DFT results

Measurements on MnS (α, Fm-3m) find an ordered moment of 5 μB (for Mn, low temperature, neutron diffraction).
Task: estimate the GGA-PBE result for MnS (Fm-3m).
Answer: density of states within about 0.2 eV of the Fermi level 0.698 states/eV per atom, mean Fermi velocity 5.894 10⁵ m/s, spin polarisation near the Fermi level -27.32 % and largest spin moment on one atom 3.524 μB

Task: estimate the HSE06 result for a sheet of Ga3TeSeS (remark: doubtful: it includes the strain energy of another functional's geometry).
Answer: energy of mixing from Ga3TeSe2 and Ga3TeS2 as such sheets -0.022 meV/atom

Q: What does SevenNet-0+D3(BJ) (machine-learned potential) give for monoclinic ordered Hf0.5Ti0.5NBr (P21/m)?
A: The formation energy is -1.71 eV per atom.

Experiment gives BaTiO3 (Pm-3m) a band gap of 3.41 eV (thermal gap from high-temperature equilibrium conductivity (above 600 C), conductivity minimum vs PO2).
Q: What does GLLB-SC give for cubic BaTiO3?
A: The theoretical band gap is 3.77 eV.

Task: estimate the PET-MAD-S 1.6 (machine-learned potential) result for orthorhombic CaBi2(001) (Cmcm) (d_slab = 4.5 Å).
Answer: surface energy 0.49 J/m²

Q: What does MS2 give for a 2D slab of ZnCoBr4?
A: The theoretical band gap is 1.74 eV.

Task: estimate the LDA result for tetragonal ordered Hf0.5Zr0.5GeO4 (I-4) (remark: doubtful: it includes the strain energy of another functional's geometry).
Answer: formation energy -2.97 eV per atom

Task: estimate the r²SCAN result for Zr substituting for Ti in TiSb2 (I4/mcm) (1 in 8).
Answer: density of states within about 0.4 eV of the Fermi level 0.364 states/eV per atom

Q: What does MACE-MPA-0 (machine-learned potential) give for a neutral tin antisite on the silicon site (site 1 of 2) in orthorhombic ordered Sn0.25Ge0.25Si0.5O2 (Cmm2) (24-site supercell, all Δμ = 0 relative to the elemental phases)?
A: The formation energy is 3.84 eV.

Task: estimate the LDA result for a lead dopant on a thallium site in rhombohedral TlPF6 (R-3m) (-1% biaxial strain in the (0001) plane (indexed on the ordered cell), 1 in 4).
Answer: net spin moment of the cell 1 μB and largest spin moment on one atom 0.985 μB

Task: estimate the WC result for cubic MoTi(110) (Pm-3m) (d_slab = 11.1 Å).
Answer: work function 4.22 eV

Q: What does r²SCAN give for a tantalum dopant on a tungsten site in monoclinic ordered W0.5Mo0.5O3 (P21) (1 in every 4 substituted) (remark: doubtful: the moment doesn't fit the electron count, so bands are partly filled on this k-mesh)?
A: The net spin moment of the cell is 0.870 μB and the largest spin moment on one atom is 0.086 μB.